LaAu5 (P4/mmm, no. 123); PBEsol; resistivity times mean free path, ρλ (in the basal plane) 16.54 10⁻¹⁶ Ω m²; resistivity times mean free path, ρλ (along c) 14.48 10⁻¹⁶ Ω m²; Poisson's ratio (Hill average) 0.399
AuGaTe2 (I-42d, no. 122); r²SCAN0; volume 29.4 Å³ per atom
TiNiCuAl (F-43m, no. 216), biaxial ε_∥ = +0.5%, (001) plane; r²SCAN; theoretical band gap 0.00 eV
Sn7C (Cm, no. 8); HSE06; density of states within about 0.2 eV of the Fermi level 0.204 states/eV per atom
ordered Mg0.5Cd0.5Sc (P4/mmm, no. 123), fixed MgSc2In cell; HSE06 (remark: without LO-TO splitting); top optical phonon 273 cm⁻¹
MgScCuZn (F-43m); WC; volume 16.3 Å³ per atom
ZnO, biaxial ε_∥ = +1.2%, (10-10) plane; rigid-ion Morse (force field); lowest optical phonon at the zone centre (negative if imaginary) 106.3 cm⁻¹
TaIrSi (F-43m), -1.5% biaxial strain in the (001) plane; BLYP; theoretical band gap 0.68 eV